Compound	Space group	Case	Method	Average volume per atom [Å3/atom]
SnPbSeTe	P2₁/m	biaxially strained by +2.4% in the (100) plane	DFT-PBEsol	31
ZnGeCS	Pmm2	-	rev-vdW-DF2	16